First-principles data

formula & symmetry & case & method & remark & result \\
\hline
monoclinic CaPN & P2$_1$/m & - & DFT-r2SCAN & without LO-TO splitting & highest zone-center phonon frequency 969 cm⁻¹ \\
rhombohedral LuAgSSe & R-3m & +1.5% equibiaxial strain in (11-20) & r2SCAN+D3(BJ) & - & energy relative to the unstrained cell 1.931 meV/atom; mean in-plane stress, positive in tension 0.928 GPa \\
cubic nickel oxide (NiO) & Fm-3m & - & DFT-HSE06 & not the ground state & net magnetic moment 1.00 μB per atom \\
tetragonal SrFe$_2$S$_4$ & I4/m & lattice parameters set to BaFe$_2$S$_4$ values & evGW0@r2SCAN & - & calculated smallest direct gap 3.647 eV \\